[r2SCAN meta-GGA] Fr3CuAg2Sb2 in C2/m (remark: doubtful: the cell and its end members may not have kept one structure): mixing energy relative to Fr3Ag3Sb2 and Fr3Cu3Sb2 in the R-3m structure = -0.360 meV atom⁻¹